Computed values

Formula  Case  Functional  Remark  Result
wurtzite CoO(0001) with 5.7 bridging OH per nm² (a model of native cobalt oxide)  reaction O-H* + SiMe3(NMe2) → O-SiMe3* + HNMe2 (SiMe3(NMe2) = (dimethylamino)trimethylsilane), 1.40 nm² cell, gas at 10 Pa  transition-state theory on optB88-vdW//r2SCAN+rVV10  r2SCAN+rVV10 missed its lab check on sticking probabilities; a lower path may exist; the saddle may be that of another motion; this method nearly closes the oxide's gap; with estimated vibrations  Arrhenius activation energy of the reaction from the adsorbed state (250 °C) 0.78 eV; log10 of the rate constant of the reaction from the adsorbed state in s⁻¹ (250 °C) 3.6; log10 of the reverse rate constant in s⁻¹ (250 °C) 1.7; log10 of the reaction probability per collision (250 °C) -6.5
gaseous AsH2(NMe2)⁺  doublet, cation of: (dimethylamino)arsine  ωB97X-D3(BJ)  -  zero-point energy 2.664 eV